Relaxed structures from a DFT study of cyclo[CH(SiH3)CHCHCHCH] adsorbed on Si-terminated HfSi(210) (axes b < c < a)

They can include metastable forms and reference structures, such as a clean host or a free molecule. Learned potentials proposed many of the starting structures, and made any amorphous part.

A slab (C5H8Hf24Si25), relaxed in rev-vdW-DF2 with the first 20 atoms held:
62
Lattice="11.48 0 0 -4.7718 9.3161 0 0 0 22.5" pbc="T T F"
Si 0.788 1.233 6
Si 4.815 4.577 6
Si -1.598 5.891 6
Si 2.429 9.235 6
Hf 9.566 1.217 6.156
Hf 3.223 2.393 6.156
Hf 7.18 5.875 6.156
Hf 0.837 7.051 6.156
Hf 6.514 2.595 6.669
Hf 0.172 3.771 6.669
Hf 4.129 7.253 6.669
Hf -2.214 8.428 6.669
Si 4.923 0.411 6.825
Si 8.95 3.754 6.825
Si 2.537 5.069 6.825
Si 6.564 8.412 6.825
Si 2.329 3.303 8.543
Si 7.395 4.618 8.543
Si -0.057 7.961 8.543
Si 5.009 9.276 8.543
Hf 0.737 1.108 8.747
Hf 4.69 4.628 8.75
Hf 2.304 9.266 8.747
Hf -1.652 5.763 8.758
Hf 4.026 1.336 9.225
Hf 9.18 2.475 9.249
Hf 1.641 5.999 9.237
Hf 6.785 7.146 9.241
Si 0.072 3.759 9.342
Si -2.317 8.415 9.339
Si 6.447 2.526 9.381
Si 4.063 7.183 9.4
Hf 2.229 3.349 11.169
Hf -0.153 8.011 11.176
Hf 4.978 9.204 11.188
Si -0.114 2.073 11.324
Si 4.906 3.337 11.264
Hf 7.367 4.5 11.283
Si -2.537 6.746 11.335
Si 2.557 7.99 11.363
Hf 1.597 0.08 11.619
Hf -0.808 4.737 11.619
Hf 6.744 1.278 11.704
Hf 4.351 5.893 11.776
Si 3.969 1.218 12.038
Si 9.118 2.497 12.024
Si 1.559 5.867 12.028
Si 6.656 7.25 12.012
H 7.374 4.779 13.227
H 6.501 1.679 13.656
Si 6.99 3.26 13.722
H 3.481 3.792 14.005
H 3.407 6.447 14.196
C 4.309 4.434 14.297
C 4.277 5.816 14.415
H 8.067 3.072 14.744
C 5.554 3.93 14.918
C 5.453 6.245 15.15
H 5.702 7.282 15.368
C 6.174 5.144 15.508
H 5.402 3.066 15.587
H 7.122 5.145 16.044

A slab (C5H8Hf24Si25), relaxed in rev-vdW-DF2 with the first 20 atoms held:
62
Lattice="11.48 0 0 -4.7718 9.3161 0 0 0 22.5" pbc="T T F"
Si 0.788 1.233 6
Si 4.815 4.577 6
Si -1.598 5.891 6
Si 2.429 9.235 6
Hf 9.566 1.217 6.156
Hf 3.223 2.393 6.156
Hf 7.18 5.875 6.156
Hf 0.837 7.051 6.156
Hf 6.514 2.595 6.669
Hf 0.172 3.771 6.669
Hf 4.129 7.253 6.669
Hf -2.214 8.428 6.669
Si 4.923 0.411 6.825
Si 8.95 3.754 6.825
Si 2.537 5.069 6.825
Si 6.564 8.412 6.825
Si 2.329 3.303 8.543
Si 7.395 4.618 8.543
Si -0.057 7.961 8.543
Si 5.009 9.276 8.543
Hf 4.686 4.614 8.741
Hf 0.734 1.116 8.755
Hf -1.635 5.761 8.756
Hf 2.294 9.271 8.751
Hf 4.023 1.347 9.242
Hf 9.179 2.482 9.242
Hf 1.642 5.991 9.233
Hf 6.79 7.144 9.235
Si 6.448 2.525 9.344
Si 4.059 7.181 9.344
Si 0.075 3.76 9.394
Si -2.311 8.416 9.377
Hf 2.254 3.324 11.185
Hf 7.375 4.516 11.174
Hf 4.994 9.175 11.183
Si 4.97 3.354 11.326
Si -2.546 6.691 11.269
Hf -0.17 8.011 11.279
Si 2.574 7.973 11.331
Si -0.141 2.066 11.358
Hf 6.73 1.241 11.612
Hf 4.356 5.91 11.615
Hf 1.627 0.07 11.707
Hf -0.798 4.747 11.78
Si 4.002 1.288 12.026
Si 9.029 2.503 12.029
Si 1.649 5.827 12.011
Si 6.663 7.174 12.041
H 0.069 7.862 13.222
Si -1.388 8.432 13.723
H -2.957 8.956 13.659
H 8.5 5.261 14.013
H -0.852 3.671 14.201
C -1.978 5.568 14.302
C -0.866 4.746 14.419
H 3.862 0.105 14.74
C -1.672 6.877 14.922
C 0.163 5.462 15.154
H 1.154 5.069 15.369
C -0.322 6.684 15.512
H -2.466 7.25 15.591
H 0.224 7.459 16.048

A slab (C5H8Hf24Si25), relaxed in rev-vdW-DF2 with the first 20 atoms held:
62
Lattice="11.48 0 0 -4.7718 9.3161 0 0 0 22.5" pbc="T T F"
Si 0.788 1.233 6
Si 4.815 4.577 6
Si -1.598 5.891 6
Si 2.429 9.235 6
Hf 9.566 1.217 6.156
Hf 3.223 2.393 6.156
Hf 7.18 5.875 6.156
Hf 0.837 7.051 6.156
Hf 6.514 2.595 6.669
Hf 0.172 3.771 6.669
Hf 4.129 7.253 6.669
Hf -2.214 8.428 6.669
Si 4.923 0.411 6.825
Si 8.95 3.754 6.825
Si 2.537 5.069 6.825
Si 6.564 8.412 6.825
Si 2.329 3.303 8.543
Si 7.395 4.618 8.543
Si -0.057 7.961 8.543
Si 5.009 9.276 8.543
Hf 2.304 9.269 8.741
Hf 0.74 1.109 8.754
Hf 4.689 4.617 8.754
Hf -1.655 5.761 8.766
Hf 4.03 1.335 9.246
Hf 9.188 2.478 9.217
Hf 1.637 5.999 9.239
Hf 6.796 7.146 9.238
Si 4.061 7.187 9.349
Si -2.309 8.413 9.347
Si 6.445 2.524 9.38
Si 0.075 3.772 9.399
Hf 2.245 3.338 11.188
Hf 7.344 4.499 11.243
Hf -0.146 8 11.189
Hf 4.979 9.195 11.175
Si -0.098 2.054 11.302
Si 4.91 3.323 11.332
Si -2.526 6.716 11.348
Si 2.559 7.989 11.354
Hf 1.609 0.068 11.628
Hf 4.346 5.911 11.615
Hf 6.766 1.267 11.7
Hf -0.811 4.704 11.815
Si 9.11 2.482 11.928
Si 1.617 5.863 12.042
Si 6.65 7.237 12.011
Si 3.98 1.201 12.076
H 7.152 4.83 13.137
H 6.836 1.639 13.69
Si 7.055 3.281 13.688
H -1.059 2.388 14.32
C -1.54 3.363 14.381
C -0.856 4.581 14.409
H 0.231 4.681 14.372
H 5.851 3.555 14.55
C 8.558 3.561 14.918
C -1.769 5.601 14.909
H -1.524 6.659 14.999
C 8.531 5.016 15.256
H 7.653 5.531 15.645
H 8.356 2.881 15.766

A slab (C5H8Hf24Si25), relaxed in rev-vdW-DF2 with the first 20 atoms held:
62
Lattice="11.48 0 0 -4.7718 9.3161 0 0 0 22.5" pbc="T T F"
Si 0.788 1.233 6
Si 4.815 4.577 6
Si -1.598 5.891 6
Si 2.429 9.235 6
Hf 9.566 1.217 6.156
Hf 3.223 2.393 6.156
Hf 7.18 5.875 6.156
Hf 0.837 7.051 6.156
Hf 6.514 2.595 6.669
Hf 0.172 3.771 6.669
Hf 4.129 7.253 6.669
Hf -2.214 8.428 6.669
Si 4.923 0.411 6.825
Si 8.95 3.754 6.825
Si 2.537 5.069 6.825
Si 6.564 8.412 6.825
Si 2.329 3.303 8.543
Si 7.395 4.618 8.543
Si -0.057 7.961 8.543
Si 5.009 9.276 8.543
Hf 0.737 1.109 8.748
Hf 2.303 9.27 8.746
Hf 4.691 4.629 8.751
Hf -1.652 5.764 8.756
Hf 4.029 1.341 9.222
Hf 1.641 6.003 9.231
Hf 6.782 7.145 9.242
Hf 9.18 2.476 9.253
Si 0.075 3.759 9.343
Si -2.318 8.418 9.336
Si 6.449 2.53 9.38
Si 4.06 7.185 9.401
Hf 2.23 3.354 11.185
Hf -0.153 8.014 11.169
Hf 4.976 9.208 11.19
Si -0.112 2.075 11.333
Si 4.902 3.348 11.281
Hf 7.371 4.502 11.281
Si -2.535 6.748 11.324
Si 2.555 8 11.363
Hf 1.6 0.082 11.616
Hf -0.807 4.739 11.615
Hf 6.747 1.281 11.7
Hf 4.335 5.909 11.776
Si 3.972 1.213 12.02
Si 9.121 2.498 12.037
Si 1.55 5.883 12.004
Si 6.654 7.253 12.001
H 7.432 4.761 13.229
H 6.445 1.693 13.651
Si 6.934 3.268 13.717
C 3.711 5.538 14.435
H 3.161 6.481 14.442
C 5.086 5.416 14.493
H 2.05 4.013 14.614
C 3.12 4.219 14.63
H 5.791 6.24 14.578
H 8.003 3.075 14.749
C 4.116 3.312 14.829
C 5.44 3.988 14.77
H 3.987 2.245 15.005
H 5.924 3.943 15.77

A slab (C5H8Hf24Si25), relaxed in rev-vdW-DF2 with the first 20 atoms held:
62
Lattice="11.48 0 0 -4.7718 9.3161 0 0 0 22.5" pbc="T T F"
Si 0.788 1.233 6
Si 4.815 4.577 6
Si -1.598 5.891 6
Si 2.429 9.235 6
Hf 9.566 1.217 6.156
Hf 3.223 2.393 6.156
Hf 7.18 5.875 6.156
Hf 0.837 7.051 6.156
Hf 6.514 2.595 6.669
Hf 0.172 3.771 6.669
Hf 4.129 7.253 6.669
Hf -2.214 8.428 6.669
Si 4.923 0.411 6.825
Si 8.95 3.754 6.825
Si 2.537 5.069 6.825
Si 6.564 8.412 6.825
Si 2.329 3.303 8.543
Si 7.395 4.618 8.543
Si -0.057 7.961 8.543
Si 5.009 9.276 8.543
Hf 0.743 1.11 8.754
Hf 4.679 4.612 8.759
Hf -1.65 5.768 8.759
Hf 2.298 9.267 8.752
Hf 4.03 1.341 9.204
Hf 9.18 2.487 9.247
Hf 1.654 6.008 9.249
Hf 6.785 7.143 9.256
Si -2.311 8.417 9.342
Si 6.456 2.514 9.377
Si 0.084 3.771 9.356
Si 4.065 7.202 9.372
Hf 7.366 4.532 11.184
Hf -0.148 8 11.165
Hf 4.99 9.206 11.195
Si -0.142 2.088 11.326
Si 4.967 3.29 11.256
Hf 2.257 3.36 11.283
Si -2.54 6.738 11.347
Si 2.57 8.011 11.373
Hf 1.581 0.078 11.614
Hf -0.789 4.759 11.632
Hf 4.364 5.873 11.682
Hf 6.721 1.278 11.758
Si 3.98 1.153 11.961
Si 9.073 2.559 12.04
Si 1.56 5.921 12.05
Si 6.659 7.216 12.07
H 2.257 3.126 13.271
H 4.456 5.486 13.628
Si 3.416 4.201 13.712
H 6.818 3.667 14.08
C 6.106 2.864 14.268
H 7.427 1.099 14.356
C 6.417 1.523 14.421
C 4.71 3.1 14.73
H 2.593 4.779 14.827
C 5.252 0.839 14.959
H 0.425 9.084 15.144
C 4.253 1.747 15.153
H 3.254 1.532 15.532
H 4.768 3.792 15.599
